First-principles data

At the r2SCAN level, the vacancy-type Frank partial dislocation in Ge (space group No. 227) (Burgers vector 1/3⟨111⟩, line along ⟨110⟩, fault plane (111), core structure: 5/7 ring, with every atom fourfold, dipole array with cores 17 Å apart) (remark: not checked against measurements; the cell has little or no gap, so it may not be converged) shows a length of the most compressed or shortest Ge-Ge bond at the core of 2.36 Å and a d_max(Ge–Ge) at the core of 2.69 Å.